Task: estimate the HISS+SOC result for the (101) facet of PtTe (P4_2/mmc) (film thickness 6.8 Å).
Answer: calculated bandgap energy 0.00 eV
As measured, bulk PtTe (orthorhombic) has a band gap of 0 eV (a metal, no gap).